Computed values

We ran PET-MAD-S 1.6 (machine-learned potential) on tetragonal ordered Mg0.5Cd0.25Zn0.25S (I-42m) and found that its formation energy per atom is -1.30 eV atom⁻¹. When tetragonal K2SnCl6 (P4/mnc) (+3% uniaxial strain along [001]) is calculated with PBE (remark: doubtful), the mh* (harmonic average over directions) is 1.987 m_0. When beta-SnSe (Cmcm) (+2% (010) biaxial strain) is calculated with GW (G0W0 from PBE), the computed bandgap energy is 0.69 eV. Experiment gives unstrained SnSe (Pnma) a band gap of 0.9 eV (indirect). When tetragonal Sb2S2Te (I4/mmm) (external pressure of 8 GPa) is calculated with PET-OMat-S (machine-learned potential) (remark: without LO-TO splitting), the highest phonon wavenumber at q = 0 (without LO–TO splitting) is 308 1/cm. When tetragonal TaVSe5 (I4mm) is calculated with PBE, the net magnetization is 0.12 μB per atom. We ran PBEsol on MgCd2O3 (Cmc21) and found that its computed smallest valence-to-conduction band gap at the same k-point is 0.707 eV. When cubic AgCo2Sn (F-43m) is calculated with PBE, the net magnetization is 0.72 μB per atom. When tetragonal BaPbSn2O6 (P4/mmm) is calculated with LAK (remark: doubtful), the mh* (harmonic average over directions) is 1.458 m_0.